DFT results

Calculations on a disordered solid solution of (In0.75Rh0.25)2O3 [R-3c] with r2SCAN yield a formation energy of -1.6 eV/atom.
With r²SCAN+rVV10, we obtain for Pd2ZrTe3 [P21/m] a formation energy of -0.7 eV/atom.